At the phonons alone in r2SCAN, at 300 K level, La3PtIn5 [P-62m] shows an electron mean free path λ at room temperature (r2SCAN) of 7.3 nm.
According to phonons alone in r2SCAN, at 300 K, TiCuGaSi [Pmmm] has an electron mean free path λ at room temperature (r2SCAN) of 12.6 nm.
According to phonons alone in r2SCAN, at 300 K, WGaAl4 [P6_322] has an electron mean free path λ at room temperature (r2SCAN) of 23.4 nm.
At the phonons alone in r2SCAN, at 300 K level, ThCoSi3 [I4mm] shows an electron mean free path λ at room temperature (r2SCAN) of 8.9 nm.